crystal, symmetry, system, theory, remark, result
VPd2NiGe2, P21/m, "(100) surface, 6.2 Å film", HSEsol, -, density of electronic states g(E) within roughly 0.2 eV on either side of the Fermi level 0.484 states/eV per atom
tantalum dioxide fluoride, "Imma, No. 74", "neutral vacant oxygen site (VO) (site 1 of 2), 32-atom cell", MS-B86bl, "doubtful: the moment doesn't fit the electron count, so bands are partly filled on this k-mesh", total magnetic moment per cell 1.112 μB; largest atomic spin magnetic moment 0.170 μB